Calculated properties

HISS+SOC predicts that W2NiCuAl4 in Pmmm, #47 has a calculated bandgap of 0.00 eV.